DFT (r2SCAN) gives a Hf(10-11) slab (P6<sub>3</sub>/mmc) (17.0 Å slab model cut between planes separated by 2.02 Å, positions optimized in a (1×1) cell, hafnium site 2.31 Å deeper than the outermost atom) (remark: r2SCAN probably overstates the clean faces' magnetism) an out-of-plane displacement Δz from the bulk site (positive outward) of 0.02 Å, an in-plane displacement from the bulk position of 0.03 Å, a QTAIM atomic charge of 0.27 e, a nearest-neighbor Hf-Hf distance of 3.087 Å and an atomic moment μ<sub>at</sub> of 0.01 μB.

DFT-PBEsol predicts that a kink in a densely packed, square-faceted step of type A on the (111) facet of Al (Fm-3m) (averaged over aluminum atoms having 9 neighbors within a 3.41 Å radius, from high-index (9 7 13) without reconstruction, 7.1 Å between kinks, terraces of width 9.5 Å) has an outward relaxation perpendicular to the vicinal surface relative to the bulk-terminated position of 0.01 Å and an average bond length change relative to bulk of -0.4 %.

DFT-PBEsol gives the [010]-oriented step edge on the (100) face of W (Im-3m) (vicinal (901), 14.2 Å terraces, step height 1 ML, no reconstruction, W site with CN = 11 for r<sub>cut</sub> = 3.28 Å) an outward relaxation perpendicular to the vicinal surface relative to the bulk-terminated position of 0.02 Å, an average bond length change relative to bulk of -0.9 % and an occupied d-band center relative to the Fermi level of -2.55 eV.

DFT (r2SCAN) gives a HfO<sub>2</sub>(010) slab (Pca2<sub>1</sub>) (polar orthorhombic structure, axes b < c < a, 20.1 Å slab, relaxed in the 1×1 cell, cut between atomic planes 0.71 Å apart, with O outermost on both sides, for the O atom 1.81 Å below the outermost atom) an out-of-plane displacement Δz from the bulk site (positive outward) of 0.07 Å, an in-plane displacement from the bulk position of 0.07 Å, a QTAIM atomic charge of -1.37 e and a nearest O–Hf separation of 2.166 Å.

DFT (r2SCAN) gives the (310) surface of C (Fd-3m) (18.0 Å slab, relaxed in the 1×1 cell, a cut that shares one atomic plane's atoms between the two sides, for the C atom 0.33 Å below the outermost atom) an out-of-plane displacement Δz from the bulk site (positive outward) of -0.12 Å, an in-plane displacement from the bulk position of 0.11 Å, a QTAIM atomic charge of -0.08 e and a nearest-neighbor C-C distance of 1.41 Å.